Simulation summary

compound, symmetry, case, functional, result
CuSb2, Pnnm, -, r2SCAN, D(E) averaged from about 0.2 eV below to about 0.2 eV above EF 0.456 states/eV per atom
MoP, P63/mmc, -, HISS, D(E) averaged from about 0.2 eV below to about 0.2 eV above EF 0.289 states/eV per atom
ZnAg2Cu2, No. 139, -, WC, D(E) averaged from about 0.2 eV below to about 0.2 eV above EF 0.283 states/eV per atom
Cu2RhMg3, No. 123, -, optB88-vdW, D(E) averaged from about 0.2 eV below to about 0.2 eV above EF 0.337 states/eV per atom
Sc2Ru2Al, Immm, on the lattice of Sc2Co2Al, r2SCAN, D(E) averaged from about 0.2 eV below to about 0.2 eV above EF 0.721 states/eV per atom
Zr2CSn MAX phase, P63/mmc, -, MS1, D(E) averaged from about 0.2 eV below to about 0.2 eV above EF 0.389 states/eV per atom
MoNbVP3, No. 146, -, r2SCAN+SOC, D(E) averaged from about 0.2 eV below to about 0.2 eV above EF 0.489 states/eV per atom
PtCu2Ag, No. 187, -, mBEEF, D(E) averaged from about 0.2 eV below to about 0.2 eV above EF 0.331 states/eV per atom; average Fermi velocity 9.166 10⁵ m/s
WC-type TaC, P-6m2, -, HSE06, D(E) averaged from about 0.2 eV below to about 0.2 eV above EF 0.659 states/eV per atom; average Fermi velocity 4.432 10⁵ m/s
SnCoFe2, No. 216, -, AM05, D(E) averaged from about 0.2 eV below to about 0.2 eV above EF 0.689 states/eV per atom; average Fermi velocity 3.261 10⁵ m/s; DOS spin polarization near EF -19.28 %; maximum local spin moment 2.681 μB
VNbP2, P-3m1, -, r2SCAN, "D(E) averaged from about 0.2 eV below to about 0.2 eV above EF 0.548 states/eV per atom; average Fermi velocity 2.692 10⁵ m/s; isotropically averaged Drude plasma energy 3.288 eV; in-plane Drude plasma frequency 3.299 eV; ħω_p,c 3.266 eV; orientationally averaged ρλ figure of merit 15.73 10⁻¹⁶ Ω m²"
CrB-type CoY, -, -, rev-vdW-DF2, D(E) averaged from about 0.2 eV below to about 0.2 eV above EF 0.944 states/eV per atom; average Fermi velocity 1.740 10⁵ m/s
CoZr3, No. 63, +0.75% shear strain between [010] and [001], r2SCAN, D(E) averaged from about 0.2 eV below to about 0.2 eV above EF 1.170 states/eV per atom; strain energy per atom 0.145 meV atom⁻¹; stress in shear 0.311 GPa
TiNbGe, Pmmn, -, r2SCAN, D(E) averaged from about 0.2 eV below to about 0.2 eV above EF 0.581 states/eV per atom
GaTiSi, No. 63, +1.2% biaxial strain in the (001) plane, r2SCAN, D(E) averaged from about 0.2 eV below to about 0.2 eV above EF 0.490 states/eV per atom; strain energy per atom 3.017 meV atom⁻¹; average in-plane stress (σxx + σyy)/2 (tensile > 0) 2.547 GPa
Ni2LuP2, No. 164, -, r2SCAN+rVV10, D(E) averaged from about 0.2 eV below to about 0.2 eV above EF 0.740 states/eV per atom